DFT results

Within BLYP+D3, BaCaZnSe₃ (Cm, no. 8) (remark: doubtful: it includes the strain energy of another functional's geometry) is found to have a formation energy of -1.7 eV/atom.
Within r²SCAN, Fe₃As₂O₈ (P1̄, no. 2) (-2% biaxial strain parallel to (001)) is found to have a maximum atom-resolved spin moment of 3.469 Bohr magnetons, a strain energy of 5.559 meV per atom and a ⟨σ_∥⟩ (tension positive) of -3.406 GPa.
Within ωB97X, HfZrSi₂C₄ (P3m1, no. 156) (+1.5% biaxial strain parallel to (0001)) is found to have a strong-absorption edge at α = 10 × 10⁴ cm⁻¹ of 6.009 eV, a reflectance R at λ = 589 nm of 18.81 %, a real refractive index (589 nm) of 2.531, an optical extinction coefficient at a wavelength of 589 nm of 0.000, a real refractive index (193 nm) of 3.491 and an optical extinction coefficient at a wavelength of 193 nm of 1.497.
Within LDA, nickeline (NiAs) (P6₃/mmc, no. 194) (+1.5% biaxial strain parallel to (0001)) is found to have a density of electronic states g(E) within roughly 0.2 eV on either side of the Fermi level of 0.595 states/eV per atom, a mean magnitude of the group velocity on the Fermi surface of 5.288 10⁵ m/s, a strain energy of 4.485 meV per atom and a ⟨σ_∥⟩ (tension positive) of 3.671 GPa.
Hf2IrSi2 (P4/mbm) (+4.5% shear strain between [100] and [001]) was studied in r²SCAN, where its avg. NN distance r_NN equals 2.499 Å, its d_min(Hf–first shell) equals 2.666 Å and its distance from hafnium to the furthest atom in its first coordination sphere equals 3.274 Å.
Within r2SCAN+SOC, TaNb2MoW12 (Fmmm) (at 16 GPa) is found to have a density of electronic states g(E) within roughly 0.4 eV on either side of the Fermi level of 0.377 states/eV per atom.
Within r²SCAN, BiF₃ (P6₃/mmc, no. 194) (under 7.5 GPa) is found to have a strong-absorption edge at α = 10 × 10⁴ cm⁻¹ of 6.101 eV, a reflectance R at λ = 589 nm of 10.15 %, a real refractive index (589 nm) of 1.935, an optical extinction coefficient at a wavelength of 589 nm of 0.000, a real refractive index (193 nm) of 3.037 and an optical extinction coefficient at a wavelength of 193 nm of 0.892. When BiF3 (phase not stated) at ambient pressure is measured, the refractive index is 1.74 (at 589 nm).
Within revTPSS, Ti3Nb3Pb2 (R32) is found to have a magnetic moment of 0.1 μB/atom.
Within PET-MAD-S 1.6 (machine-learned potential), RaPb₂P₂ (P3̄m1, no. 164) is found to have a formation energy of -0.3 eV/atom.
Within HSE12s+SOC, Ni₅TlP (P4/mmm, no. 123) is found to have a mean atomic volume of 12 Å³ per atom.
FePtNi₁₄ (Amm2, no. 38) was studied in GGA-PBEsol, where its lowest optical-branch frequency at the BZ center (negative for an imaginary mode) equals 94.40 cm^-1.
Li₄MnTe₄ (I4̄2m, no. 121) was studied in r²SCAN, where its density of electronic states g(E) within roughly 0.2 eV on either side of the Fermi level equals 0.361 states/eV per atom, its spin polarisation near the Fermi level equals 99.34 %, its c11 equals 21.20 GPa, its c12 equals 27.09 GPa, its c13 equals 14.73 GPa and its c33 equals 16.90 GPa.